First-principles data

Within rev-vdW-DF2, the band of the Al-O stretch of OH bonded to Al and Mo (one mode per cell) at the reacting site after the step O-H* + MoO2Cl2 → O-MoO2Cl* + HCl on (101̄0) surface of AlN with one OH group bonded to each outermost aluminum and one hydrogen atom to each outermost nitrogen (0.9 nm² cell) (remark: the product may have lower forms) is found to have a harmonic frequency of 727 cm^-1.

Ga on Hf's site next to N on O's site in HfZrO4 (Pc) (an ordered alloy, in its lowest form at each charge) was studied in r²SCAN (remark: not checked against measurements), where its relaxation volume for q = +1, E_F at the VBM equals 3.4 Å^3 and its relaxation volume ΔV_rel of the +1 charge state, Fermi energy at the conduction band edge equals 5.5 Å^3.

V_O + H near the interface of o-Hf₀.₅Zr₀.₅O₂(100) on amorphous SiO₂ (1.8 Å into the orthorhombic Hf0.5Zr0.5O2 from interface 1) was studied in r²SCAN (remark: one site in one model; the defect moves or rebonds away from this site; the passivant doesn't stay bonded at the defect; includes a wider rearrangement of the stack; its depth differs with its charge; not checked against measurements), where its detachment energy of hydrogen as a free atom, with the charge state staying at +2 equals 0.33 eV.

A nearest-neighbor Sc_Mg–Ga_Mg pair in rocksalt magnesium oxide (charge 0, atom: Ga with 6 O at 2.13 to 2.47 Å, part of the defect) was studied in PBEsol ΔSCF on r²SCAN geometries (remark: such values missed their lab check, which had only other elements), where its Ga 2p XPS chemical shift vs. Ga on the Mg site (q = +1) equals -1.98 eV.

the surface reaction MoO₂Cl₂_ads → MoOCl₂_ads + O_ads on Mo(110) with 3.6 × 10¹⁴ cm⁻² of preadsorbed C₂H₅ (1.12 nm² cell) was studied in RPBE//rev-vdW-DF2 (remark: the layer rearranges into a higher form than its reference, and a lower one may exist; the top lies below the separated reactants or products), where its TS energy vs. gas-phase reactant equals -2.35 eV and its ΔE_TS relative to the clean surface (gas-phase reference for both) equals 0.45 eV.

Within PBEsol on HSE06 geometries, a nearest-neighbor Ge_Al–F_O pair in alpha-aluminum oxide (#167) (charge -1, spin 1/2, about C1 symmetry, nucleus: Ge with 2 O at 1.94 to 1.95 Å, part of the defect and with the most spin) (remark: this charge is never the stable one) is found to have a germanium-73 quadrupole coupling constant (QCC) of 129 MHz and a Voronoi spin population of the atom of 0.517 electrons.

Within PBEsol ΔSCF on r²SCAN geometries, a nearest-neighbor Fᵢ–In_Ge pair in diamond-cubic germanium (at the measured lattice, charge 0, atom: Ge with 1 F at 1.85 Å and 3 Ge at 2.42 to 2.43 Å, 1.8 Å from the defect) (remark: such values missed their lab check; one k-point can split like atoms by about 0.3 eV) is found to have a Ge 2p core-level shift (CLS) referenced to the ideal bulk crystal of 0.56 eV.

An O atom (bonded to 2 In and 1 Zn; 3.94 Å from the defect) at interstitial H (charge +1; as a hydroxyl; nearest metals In at 2.7 Å, In at 2.8 Å, Zn at 2.8 Å, In at 2.9 Å and In at 3.1 Å) in amorphous In-Zn oxide (In:Zn = 2:1) was studied in r²SCAN (remark: not checked against measurements; a learned potential made the glass; without the cell's charged background, about 0.2 eV higher per unit of positive charge; with the core hole its sign may differ), where its initial-state chemical shift of the O 1s binding energy from its mean in the defect-free film equals -0.05 eV and its initial-state O 1s core-level shift (CLS) from the same atom's binding energy in the pristine structure equals -0.07 eV.

The reaction I(g) → I(surface) on Si(111) slab with I surface coverage of 1.3 atoms per square nanometre, built from the bare (2×2) surface with adatoms and rest atoms (1.53 nm² cell) was studied in HSE06//r²SCAN+rVV10 (remark: r2SCAN+rVV10 missed its lab check on metals; a rebuilt layer, which a real surface needn't reach), where its integral reaction energy at this coverage, averaged from zero coverage equals -2.99 eV.

Within optB88-vdW on rev-vdW-DF2 geometries, an ordered monolayer of the alcohol C10H5F17O (R-OH → RO* + H*, R = 1H,1H,2H,2H-perfluorodecyl, H* on a surface anion) on (1̄11) face of bare monoclinic ZrO₂ (3.38 molecules per nm², 3 per cell) (remark: this kind of calculation missed its lab check; such changes were mostly too negative; protons moved, so the layer isn't quite the equation's product) is found to have a work function change upon coating (vacuum level shift, no band bending) of 0.02 eV.

Within PBEsol ΔSCF on r²SCAN+rVV10 geometries, an O atom (bonded to C; one of 2 alike) of intact adsorbed RuCpEt(CO)2 on Cu(111) (clean surface) (coverage 1.14 per nm²) (remark: not checked against measurements) is found to have a core-level O 1s binding-energy shift (relative to O bonded to C in gaseous RuCpEt(CO)2, after adding the adsorbate-free surface's work function) of -2.14 eV.

the Al(CH₃)Cl–Br bond-breaking step Al(CH₃)BrCl* → Al(CH₃)Cl* + Br* on Al-terminated D023-ZrAl₃(110) was studied in r²SCAN+rVV10//rev-vdW-DF2 (remark: the same calculation in rev-vdW-DF2 missed its lab check), where its activation energy from the adsorbed reactant equals 0.07 eV and its TS energy vs. gas-phase reactant equals -2.02 eV.